| formula | symmetry | system | method | result |
|---|---|---|---|---|
| Cd3SeTe2 | P3m1, #156 | - | PBE | stiffness matrix element C33 63.71 GPa; stiffness matrix element C44 11.94 GPa; VRH Poisson's ratio 0.337; longitudinal acoustic velocity (polycrystalline average) 3.199 km/s; aggregate shear-wave velocity VS 1.585 km/s; Debye temperature ΘD from the average sound velocity 163.5 K |
| GaAlAs2 | P3m1 | - | LDA | stiffness matrix element C33 158.9 GPa; stiffness matrix element C44 33.30 GPa; VRH Poisson's ratio 0.269; HV (empirical estimate) 6.259 GPa; longitudinal acoustic velocity (polycrystalline average) 5.354 km/s; aggregate shear-wave velocity VS 3.009 km/s |
| GaAlAsSb | P3m1, #156 | - | PBE+D3 | stiffness matrix element C33 126.7 GPa; stiffness matrix element C44 26.74 GPa; VRH Poisson's ratio 0.256; HV (empirical estimate) 5.127 GPa; longitudinal acoustic velocity (polycrystalline average) 4.756 km/s; aggregate shear-wave velocity VS 2.722 km/s |
| ZrSiC2 | P63mc, #186 | - | PBEsol | stiffness matrix element C33 251.2 GPa; stiffness matrix element C44 17.79 GPa; hole conductivity effective mass (directional harmonic mean) 0.203 m0 |
| ilmenite magnesium titanate | - | - | r²SCAN | stiffness matrix element C33 283.1 GPa; stiffness matrix element C44 85.75 GPa |
| In3AlN4 | P3m1 | - | PBEsol | stiffness matrix element C33 274.2 GPa; stiffness matrix element C44 52.40 GPa; VRH Poisson's ratio 0.318; HV (empirical estimate) 9.247 GPa; longitudinal acoustic velocity (polycrystalline average) 6.058 km/s; aggregate shear-wave velocity VS 3.132 km/s |
| WS3 | P6/mmm | - | PBE | stiffness matrix element C33 201.9 GPa; stiffness matrix element C44 17.69 GPa |
| BaCaZn2Ge2 | P-6m2, #187 | - | PBE | stiffness matrix element C33 66.01 GPa; stiffness matrix element C44 21.94 GPa |
| SnSi3 | P-4m2, #115 | - | r²SCAN | stiffness matrix element C33 132.7 GPa; stiffness matrix element C44 62.81 GPa |
| Al2AsSb | P-4m2, #115 | same cell size and shape as Ga2AsSb | PBE | stiffness matrix element C33 85.98 GPa; stiffness matrix element C44 41.96 GPa; VRH Poisson's ratio 0.248; longitudinal acoustic velocity (polycrystalline average) 5.082 km/s; aggregate shear-wave velocity VS 2.942 km/s; Debye temperature ΘD from the average sound velocity 324.3 K |
| NaNbO2 | P63/mmc, #194 | - | PBE | stiffness matrix element C33 248.4 GPa; stiffness matrix element C44 71.76 GPa |
| PbSi2 | P3m1, #156 | - | LDA | stiffness matrix element C33 136.9 GPa; stiffness matrix element C44 37.40 GPa |